DFT results

At the PET-OMat-S (machine-learned potential) level, CaMgAg3AuIn2 [Cm] (remark: doubtful) shows a volume of 21 Å³ per atom.

At the PBEsol level, the (100) facet of tetragonal Pt₄Pd₄Zn [I4/mmm, #139] (8.2 Å film) shows a work function of 5.1 eV.

At the r²SCAN+SOC level, the point defect In(Sc) (next to 3 C) in rhombohedral Sc₈C₃O [R-3m, #166] (1 in 16) (remark: doubtful: it includes the strain energy of another functional's geometry) shows a substitution energy of 1.5 eV.

At the PBEsol level, tetragonal Y₂HfGa₂ [P4/mbm, #127] (remark: without LO-TO splitting) shows a highest zone-center phonon frequency of 215 cm⁻¹.

According to PBEsol, the neutral point defect V(Rb) in cubic RbMgBO₃ [P2₁3, #198] (24-atom cell) has a net spin moment of the cell of 1.001 μB and a largest spin moment on one atom of 0.092 μB.

At the HSE06 level, YSc2Pd3 [P4/mmm] shows a density of states within about 0.2 eV of the Fermi level of 0.506 states/eV per atom.

At the HSE06 level, the (110) facet of monoclinic strontium pyrophosphate (Sr₂P₂O₇) [C2/m, #12] (17.0 Å film) shows a calculated band gap of 5.6 eV.

At the PBEsol level, the (001) surface of Cu2Al [I41/amd] (22.2 Å film) shows a surface energy of 1.6 J/m².